DFT results

| Compound | Symmetry | System | Method | Remark | Surface formation energy [J m-2] |
|---|---|---|---|---|---|
| Ni$_{2}$Y$_{2}$O$_{7}$(111) surface | Fd$\bar{3}$m, No. 227 | no spin | r2SCAN | may be polar | 1.4 |
| Os$_{5}$Ta$_{4}$Li(510) surface | C2/m, No. 12 | - | r2SCAN | - | 2.9 |
| H$_{2}$TeO$_{4}$ (metatelluric acid) | P2$_{1}$/c, No. 14 | (100) surface | r2SCAN+D4 | - | 0.2 |
| alpha-Ga2O3 | R-3c | (10-11) surface | r2SCAN | - | 1.6 |
| CaMnTeO6 | P312 | (10-12) surface | r2SCAN+U | may be polar | 1.2 |
| GaPd$_{2}$Si(110) surface | P2$_{1}$, No. 4 | - | r2SCAN | - | 1.0 |
| InCuBaS$_{3}$(110) surface | Pna2$_{1}$, No. 33 | - | r2SCAN+rVV10 | - | 0.4 |
| GaCo$_{2}$Ta$_{2}$Sb(110) surface | I$\bar{4}$2d, No. 122 | no spin | r2SCAN+rVV10 | - | 2.7 |
| Ir$_{3}$Ni$_{3}$Ca$_{2}$Sr(001) surface | C2/m, No. 12 | - | r2SCAN | - | 0.9 |
| Bi2MgS4 | Fd-3m | (100) surface | r2SCAN | - | 0.4 |
| V$_{4}$CsO$_{10}$(31$\bar{1}$) surface | C2/m, No. 12 | - | r2SCAN | - | 0.3 |
| Zr6Ru6OsAl | R-3 | (21-30) surface | r2SCAN | - | 2.6 |